OH-covered Cu2O(100) (5.6 bridging OH per nm²), a model for native Cu oxide, reaction AlMe2(OiPr) → AlMe(OiPr)* + Me* (AlMe2(OiPr) = isopropoxodimethylaluminium), 1.43 nm² periodic slab, gas held at 10 Pa / transition-state theory on rev-vdW-DF2//r2SCAN+rVV10 (remark: this method missed its lab check on sticking probabilities; includes a rearrangement of the surface; the product can fall back, so it assumes a further step that takes 1 s; with estimated vibrations) / log10 of the site-normalised net rate (s⁻¹) at 150 °C, parallel reactions not considered: -0.7 / log10 of the site-normalised net rate (s⁻¹) at 250 °C, parallel reactions not considered: -2.7 / log10 of the site-normalised net rate (s⁻¹) at 350 °C, parallel reactions not considered: -4.7 / log10 of the site-normalised net rate (s⁻¹) at 450 °C, parallel reactions not considered: -6.2
gas-phase dissociative ionization e⁻ + MoMe(CO) → MoMe + CO⁺ + 2 e⁻ / B2GP-PLYP-D3(BJ)//ωB97X-D3(BJ) (remark: not checked against measurements) / Eth (thermochemical, 0 K): 15.01 eV
second transition state in the aqueous oxidation of the Ge-Si bond of Ge(SiH3)2(OH)-SiH3 (a cluster model of SiGe) by HO2⁻, 3 further explicit waters, etchant at 1 mol/L, multistep oxidation; at this point: Ge-Si breaks / ωB97M-V/SMD//B3LYP-D4 / Wiberg bond index of the Ge–Si bond to the leaving group: 0.25 / partial charge on the central Ge from IAO population analysis: 0.05 e / leaving Si atom charge (IAO): 0.89 e
gaseous MoO(NH2)⁻, triplet, anion of: amidooxomolybdenum / ωB97M-V//ωB97X-D3(BJ) / electronic spin-state splitting E_quintet − E_triplet: 0.29 eV
an isolated pair of neutral Ta and Re atoms, lowest electronic state found / scalar-relativistic r2SCAN / energy of the highest occupied orbital at an internuclear distance of 0.45 Å: -3.15 eV / energy of the highest occupied orbital at an internuclear distance of 0.5 Å: -3.02 eV / energy of the highest occupied orbital at an internuclear distance of 0.6 Å: -2.43 eV / energy of the highest occupied orbital at an internuclear distance of 0.7 Å: -2.47 eV / energy of the highest occupied orbital at an internuclear distance of 0.8 Å: -3.07 eV / energy of the highest occupied orbital at an internuclear distance of 0.9 Å: -3.27 eV
fluorinated α-Al2O3(0001), with 15.3 F per nm², ligand transfer F* + AlCl(CH3)2 → Cl* + AlF(CH3)2, which hands Cl to a top Al atom (originally bonded to 3 O and 3 F; already with 1 Cl in place of as many F), 1.37 nm² cell / ωB97M-V//r2SCAN+rVV10 (remark: r2SCAN+rVV10 missed its lab check on barriers; a lower path may exist; a surface atom is also pulled from its site) / activation energy from the adsorbed state: 1.33 eV / transition-state energy vs. reactants at infinite separation: 0.89 eV / reverse activation barrier relative to an intermediate: 0.56 eV
AlMe3 adsorbed on α-cristobalite SiO2(101) with 4.9 Cl per nm², coverage 0.61 per nm², intact / CCSD(T)-corrected RPA+rSE//r2SCAN+rVV10 (remark: not checked against measurements; counts from the monomer, though the vapour can be largely dimers; at best metastable, as a reacted form is lower in r2SCAN+rVV10) / adsorption energy E_ads (negative = exothermic): -0.38 eV
monoclinic HfO2 (P21/c), Ti on Hf's site next to interstitial O, charge +2, atom: Ti with 8 O at 1.92 to 2.24 Å, part of the defect / r2SCAN / Ti Bader charge q (ground state): 2.29 e
elementary step cyclo[CH(SiCl3)CHCHCHCH]_ads → cyclo[CH(SiCl2)CHCHCHCH]_ads + Cl_ads at the Si-terminated NiSi2(111) surface / optB88-vdW//rev-vdW-DF2 (remark: not checked against measurements) / reaction energy at infinite separation of the adsorbed species: -0.71 eV
aqueous C2H2N3⁻ ion, singlet; ligand, in any protonation state: 1,2,3-triazole / ωB97M-V/SMD//B3LYP-D4 with 12 explicit outer waters / mean net charge of the outer water shell from IAO population analysis: -0.37 e
porous organosilicate glass (SiCOH) with two methyl groups to three Si (modelled as Si27C18O45H54), one HF molecule / transition-state theory on r2SCAN+rVV10 (remark: not checked against measurements; the glass is a bond-switching model; uncertain by an order of magnitude or more; a real film may be far more permeable; in some cells the top is approximate, as no saddle converged, or a lower path may be missing, or one of the path's saddles is unconfirmed, so the barrier may be too low) / log10 P (P in mol m⁻¹ s⁻¹ Pa⁻¹, dilute gas, 200 °C, median of 5 cells): -11.2 / log10 P (P in mol m⁻¹ s⁻¹ Pa⁻¹, dilute gas, 400 °C, median of 5 cells): -11.7
product complex of the gas-phase reaction CoCp(CO)2 + SiH(NH2)3 → CoH(CO)2 + Si(NH2)3(cyclo[CHCHCHCHCH]), singlet; second reactant: a molecular model of a hydride on nitride; surface modeled: silicon nitride / r2SCAN-D4//ωB97X-D3(BJ) (ωB97X-V for some structures) (remark: not checked against measurements) / enthalpy change from the free reactants at 298 K: 36.3 kJ mol⁻¹
N_O defect in a-In-Ga-O (In/Ga = 1/5), at an O site with original bond lengths of 1.91, 2.06 and 2.07 Å (Ga–O) and 2.33 Å (In–O) / r2SCAN (remark: a learned potential made the glass; not checked against measurements, and a related check on crystals missed; one site in one model) / charge-state transition level (−1/+1) referenced to the VBM: 0.66 eV
bare Mo(110), reaction SiH4 → SiH3* + H* (dissociative adsorption), 1.12 nm² cell / r2SCAN+rVV10 / Bader charge of the reacting Mo atom at the transition state: 0.14 e / Bader charge of the reacting Si atom at the transition state: 1.53 e / Bader charge of the reacting H atom at the transition state: -0.46 e
gas-phase abstraction Ni(tmeda)Cl2 + H → Ni(CH3N(CH3)CH2CHN(CH3)CH3)Cl2 + H2, tmeda: tetramethylethylenediamine / PW6B95-D3(BJ)//ωB97X-D3(BJ) (remark: the same calculation in ωB97M-V missed its lab check on transition metals' reaction enthalpies; spin-contaminated) / molar reaction enthalpy ΔrH at T = 298 K: -81.8 kJ mol⁻¹
amorphous-phase Ga2O3, Ga atom (neighbours O at 1.84, 1.85 and 1.87 Å; nearest metal Ga at 2.73 Å; 1.8 Å from the defect) with the most spin in its sphere at an O vacancy holding one H (charge 0; as H on metal; the missing O was bonded to 3 Ga; nearest metals Ga at 1.7 Å, Ga at 1.8 Å, Ga at 1.9 Å, Ga at 3.3 Å and Ga at 3.3 Å) / r2SCAN (remark: a learned potential made the glass; this form is never the stable one in HSE06) / l = 0 component of the spin population in the atom's PAW augmentation sphere: 0.144 electrons / p-electron spin moment of the atom within its PAW sphere: 0.122 electrons / d-projected spin population within the atomic PAW sphere: 0.007 electrons
β-silicon carbide, Si-site Li, μi = μi(pure element) for every species / HSE06 (remark: not checked against measurements) / E_form (EF at midgap): 6.04 eV / most stable charge state with the Fermi level at midgap: 0.00 e / formation energy (charge +1, Fermi level at VBM): 5.68 eV / formation energy (charge 0, Fermi level at VBM): 6.04 eV / formation energy (charge -1, Fermi level at VBM): 7.26 eV / formation energy (charge -2, Fermi level at VBM): 8.95 eV
an isolated pair of neutral Al and Tl atoms, lowest electronic state found, spin-unrestricted / scalar-relativistic r2SCAN (remark: spin-contaminated, so the true ground state's may differ) / net unpaired electron count at an internuclear distance of 0.8 Å: 0.00
otherwise hydrogen-terminated Si(001) 2x1 surface with rebonded SB-type steps, reaction GeH4(g) → GeH3* + H* (dissociative adsorption) at the two atoms of the upper terrace's last dimer (bare Si and bare Si), slab model with a 4.73 nm² lateral cell / r2SCAN+rVV10 (remark: not checked against measurements) / ΔE_ads before reaction (negative if bound): -0.20 eV / reaction energy ΔE, separated reactants → product: -2.38 eV
amorphous oxide with a metal composition of In:Ga:Zn = 1:3:2, O atom (bonded to 1 In, 1 Ga and 1 Zn at 1.86 to 2.16 Å), defect-free quenched configuration #3 / HSE06 on r2SCAN geometries (remark: such values missed their lab check; a learned potential made the glass) / ¹⁷O quadrupole coupling constant (C_Q): 5.48 MHz
monoclinic InGaZnO4 (IGZO) (P2/m, No. 10), In-site Sn complexed with a vacancy on the Zn sublattice, Ga and Zn ordered in rows, charge 0, spin 1/2, on the In site with 6 O at a mean 2.19 Å, about C1 symmetry, nucleus: In with 6 O at 2.13 to 2.24 Å, 3.3 Å from the atom with the most spin / HSE06 (remark: this charge is never the stable one) / CQ(¹¹⁵In): 203 MHz / nuclear quadrupole coupling asymmetry η: 0.82 / net spin within the atom's Voronoi cell: -0.001 electrons / atomic p spin population ρp (PAW sphere): -0.001 electrons
gas-phase dissociative electron attachment e⁻ + SnMe(CF3) → Sn(CF3) + CH3⁻ / ωB97M-V//ωB97X-D3(BJ) (remark: not checked against measurements) / Eth (thermochemical, 0 K): 2.37 eV
β-Si3N4(0001) with 6.0 NH2 and 6.0 NH per nm², band of the scissor of NH2 bonded to Si (3 modes per cell) at the reacting site after the step N-H* + SiMe3(NMe2) → N-SiMe2(NMe2)* + CH4, 1.5 nm² cell / r2SCAN+rVV10 (remark: such values missed their lab check in r2SCAN+rVV10; the product may have lower forms) / intensity-weighted mean harmonic frequency: 1528 cm^-1 / harmonic freq. (deuterated, H → D): 1140 cm^-1
Co at the (11-22)[1-100] symmetric tilt grain boundary in hcp Ru, substituting for Ru, 4.23 solute atoms per nm² / PBEsol + Landauer transport (remark: the same calculation in r2SCAN missed its lab check on pure metals' clean boundaries; the functionals differ widely on the added resistance; what a magnetic solute adds depends strongly on the functional; the functionals differ on the solute's moment; may not be converged; its magnetic state is unsure) / RA_doped − RA_clean: 0.049 fΩ m² / AR: 0.442 fΩ m² / mean electron reflection probability: 42.5 % / G/A (Landauer): 0.9608 ×10¹⁵ S/m²
cubic Rh (rhodium metal) (Fm-3m, No. 225), platinum on a rhodium site at a coherent twin boundary (CTB) on (111) / r2SCAN (remark: this method missed its lab check) / Δγ per 1% of sites (dilute random solution estimate): 2.2 mJ/m²
gallium zinc oxide (amorphous, 5 Ga per 1 Zn), Ga atom (with a share of the trapped electrons; neighbours O at 1.89, 1.98 and 2.05 Å; nearest metal Ga at 2.48 Å; 1.66 Å from the defect) at an O vacancy holding one H (charge -1; as H on metal; the missing O was bonded to 3 Ga; nearest metals Ga at 1.5 Å, Ga at 1.7 Å, Ga at 2.1 Å, Ga at 3.2 Å and Ga at 3.4 Å) / r2SCAN (remark: a learned potential made the glass; metals trap two of the electrons, and in HSE06 such forms are almost never as stable as charge +1) / Δns in the atomic sphere relative to the same atom without the defect: 0.16
Σ31 (651)[-111] symmetric tilt grain boundary in fcc Ir / r2SCAN / minimum Ir–Ir separation: 2.47 angstrom
the gas-phase ion-pair formation e⁻ + Al(NEtMe)2 → Al(NEtMe)⁺ + NEtMe⁻ + e⁻ / PBE0-D3(BJ)//ωB97X-D3(BJ) (remark: not checked against measurements) / Eth (thermochemical, 0 K): 9.06 eV
the reaction Ti(CH3)Cl3* → Ti(CH2)Cl3* + H* on Si-terminated C54-TiSi2(111) / RPBE//rev-vdW-DF2 (remark: this method puts whole depositions too far uphill) / reaction energy at infinite separation of the adsorbed species: 0.35 eV
the aqueous cleavage of the Si-O bond of Si(OSiH3)2(CH3)-OSiH3 (a cluster model of a low-k organosilicate) by NH2O⁻, 3 further explicit waters, etchant at 1 mol/L, associative path / ωB97M-V/SMD//B3LYP-D4 (remark: this method missed its lab check) / gas-phase electronic contribution to the activation free energy at 25 °C: -72.2 kJ mol⁻¹ / continuum solvation contribution to the Gibbs energy of activation at 25 °C: 44.8 kJ mol⁻¹ / zero-point vibrational energy (ZPVE) contribution to the Gibbs energy of activation at 25 °C: 11.4 kJ mol⁻¹ / thermal enthalpy term ΔH‡_therm of the Gibbs energy of activation at 25 °C: -0.9 kJ mol⁻¹ / entropy correction (-TΔS) to the Gibbs activation energy at 25 °C: 59.7 kJ mol⁻¹
α-gallium(III) nitride, Ga-site Cd complexed with a vacancy on the N sublattice, total magnetic moment 1 μB for q = +1 and 0 μB for q = 0 / r2SCAN (remark: one charge is never the lowest (negative U); such values missed their lab check) / 1D effective phonon energy ħΩ, charge +1, +1/0 CCD: 19 meV / Franck–Condon shift dFC in charge state 0, from the geometry of charge state +1: 0.72 eV / Huang–Rhys S of the final charge state 0 after a vertical transition at the geometry of charge state +1: 26 / 1D effective phonon energy ħΩ, charge 0, +1/0 CCD: 24 meV / FWHM at 0 K of the luminescence from electron capture by a centre of charge +1: 0.39 eV
reaction [RuCl2(CO)3]2(g) + 5/2 Si2H6(g) → Ru2Si3(s) + 2 SiCl2(g) + 6 CO(g) + 15/2 H2(g) / r2SCAN+rVV10//rev-vdW-DF2 (remark: this method missed its lab check, putting depositions too far uphill) / reaction energy (electronic): 3.14 eV / reaction free energy ΔG(T = 200 °C, pi = 1 bar for each gas): -5.01 eV / reaction free energy ΔG(T = 300 °C, pi = 1 bar for each gas): -6.54 eV / reaction free energy ΔG(T = 400 °C, pi = 1 bar for each gas): -8.06 eV